Calculated properties

According to N12, Pb substituting for S (site 1 of 3) in Cu2C3S3 (P-1) (1 in 12) has a mean density of states in a window of roughly ±0.4 eV centred on E<sub>F</sub> of 0.202 states/eV per atom.
According to r2SCAN+D3(BJ), the Mo<sub>W</sub> defect in tetragonal Rh6 Sn1 W1 (P4/mmm) (1 in 4) has a mean density of states in a window of roughly ±0.4 eV centred on E<sub>F</sub> of 0.623 states/eV per atom.